## SnSbSe4 [#10]
r2SCAN+rVV10 results
EFG tensor eigenvalue Vzz for Sn: 0.93 ×10²¹ V/m²
quadrupole asymmetry parameter for tin: 0.06
EFG tensor eigenvalue Vzz for Sb: 1.61 ×10²¹ V/m²
quadrupole asymmetry parameter for antimony: 0.68
size of the Sb NMR quadrupolar coupling CQ: 21.1 MHz
highest-frequency Sb NQR line: 5.89 MHz

## La-Pt-Zn-Al compound La2PtZn3Al4 [#115]
DFT-r2SCAN results
EFG tensor eigenvalue Vzz for La: 3.81 ×10²¹ V/m²
quadrupole asymmetry parameter for lanthanum: 0.87
size of the La NMR quadrupolar coupling CQ: 19.0 MHz
highest-frequency La NQR line: 3.73 MHz

## U-Mn-Ga compound UMnGa5 [#123]
DFT-r2SCAN results
EFG tensor eigenvalue Vzz for Mn: -0.90 ×10²¹ V/m²
quadrupole asymmetry parameter for manganese: 0.00
size of the Mn NMR quadrupolar coupling CQ: 7.20 MHz
highest-frequency Mn NQR line: 2.16 MHz

## calcium europium copper antimonide (CaEuCu2Sb2) [#164]
DFT-r2SCAN results
EFG tensor eigenvalue Vzz for Sb: -6.46 ×10²¹ V/m²
quadrupole asymmetry parameter for antimony: 0.00
size of the Sb NMR quadrupolar coupling CQ: 84.8 MHz
highest-frequency Sb NQR line: 25.4 MHz

## Mg-Pt-In compound MgPtIn [#189]
DFT-r2SCAN results
EFG tensor eigenvalue Vzz for Mg: -1.33 ×10²¹ V/m²
quadrupole asymmetry parameter for magnesium: 0.13
size of the Mg NMR quadrupolar coupling CQ: 6.38 MHz
highest-frequency Mg NQR line: 1.91 MHz
EFG tensor eigenvalue Vzz for In: -2.85 ×10²¹ V/m²
quadrupole asymmetry parameter for indium: 0.45

## BaYBSe4 [#11]
r2SCAN+rVV10 results
EFG tensor eigenvalue Vzz for B: -0.29 ×10²¹ V/m²
quadrupole asymmetry parameter for boron: 0.75
size of the B NMR quadrupolar coupling CQ: 0.281 MHz
highest-frequency B NQR line: 0.153 MHz

## copper ruthenium oxide (Cu3RuO6) [#148]
r2SCAN+U results
EFG tensor eigenvalue Vzz for Cu: -13.1 ×10²¹ V/m²
quadrupole asymmetry parameter for copper: 0.04
size of the Cu NMR quadrupolar coupling CQ: 69.6 MHz
highest-frequency Cu NQR line: 34.8 MHz

## Y-Ni-Ga compound Y2Ni2Ga [#71]
DFT-r2SCAN results
EFG tensor eigenvalue Vzz for Y: 4.90 ×10²¹ V/m²
quadrupole asymmetry parameter for yttrium: 0.34
EFG tensor eigenvalue Vzz for Ni: 5.42 ×10²¹ V/m²
quadrupole asymmetry parameter for nickel: 0.07
size of the Ni NMR quadrupolar coupling CQ: 21.2 MHz
highest-frequency Ni NQR line: 10.6 MHz

## ordered Hf0.5Ti0.5Sb0.5As0.5 [#186]
DFT-r2SCAN results
EFG tensor eigenvalue Vzz for As: 2.09 ×10²¹ V/m²
quadrupole asymmetry parameter for arsenic: 0.00
size of the As NMR quadrupolar coupling CQ: 15.7 MHz
highest-frequency As NQR line: 7.85 MHz

## Mg3Zn2Ga9 [Immm]
DFT-r2SCAN results
EFG tensor eigenvalue Vzz for Zn: 1.21 ×10²¹ V/m²
quadrupole asymmetry parameter for zinc: 0.84
size of the Zn NMR quadrupolar coupling CQ: 3.58 MHz
highest-frequency Zn NQR line: 0.971 MHz

## rubidium lithium niobium chloride (RbLiNbCl6) [#163]
r2SCAN+rVV10 results
EFG tensor eigenvalue Vzz for Rb: -2.41 ×10²¹ V/m²
quadrupole asymmetry parameter for rubidium: 0.00
size of the Rb NMR quadrupolar coupling CQ: 7.79 MHz
highest-frequency Rb NQR line: 3.89 MHz
EFG tensor eigenvalue Vzz for Li: 0.00 ×10²¹ V/m²
EFG tensor eigenvalue Vzz for Nb: -16.4 ×10²¹ V/m²

## Ca-Al-Sn compound Ca2AlSn [#11]
DFT-r2SCAN results
EFG tensor eigenvalue Vzz for Al: 0.77 ×10²¹ V/m²
quadrupole asymmetry parameter for aluminum: 0.78
size of the Al NMR quadrupolar coupling CQ: 2.72 MHz
highest-frequency Al NQR line: 0.747 MHz
EFG tensor eigenvalue Vzz for Sn: -2.15 ×10²¹ V/m²
quadrupole asymmetry parameter for tin: 0.14

## W-Ga-Al compound W2Ga3Al4 [#12]
DFT-r2SCAN results
EFG tensor eigenvalue Vzz for W: -28.3 ×10²¹ V/m²
quadrupole asymmetry parameter for tungsten: 0.43

## RbInGeTe3 [#63]
r2SCAN+rVV10 results
EFG tensor eigenvalue Vzz for Rb: -1.27 ×10²¹ V/m²
quadrupole asymmetry parameter for rubidium: 0.39
size of the Rb NMR quadrupolar coupling CQ: 4.11 MHz
highest-frequency Rb NQR line: 2.11 MHz
EFG tensor eigenvalue Vzz for In: -7.50 ×10²¹ V/m²
quadrupole asymmetry parameter for indium: 0.50

## lanthanum manganese iron oxide (LaMnFeO5) [#55]
r2SCAN+U results
EFG tensor eigenvalue Vzz for La: 11.8 ×10²¹ V/m²
quadrupole asymmetry parameter for lanthanum: 0.31
size of the La NMR quadrupolar coupling CQ: 58.9 MHz
highest-frequency La NQR line: 12.5 MHz
EFG tensor eigenvalue Vzz for Mn: -3.20 ×10²¹ V/m²
quadrupole asymmetry parameter for manganese: 0.75

## SrFe2OS2 [#59]
DFT-r2SCAN results
EFG tensor eigenvalue Vzz for Sr: -5.26 ×10²¹ V/m²
quadrupole asymmetry parameter for strontium: 0.78
size of the Sr NMR quadrupolar coupling CQ: 38.8 MHz
highest-frequency Sr NQR line: 6.14 MHz
EFG tensor eigenvalue Vzz for Fe: 5.80 ×10²¹ V/m²
quadrupole asymmetry parameter for iron: 0.59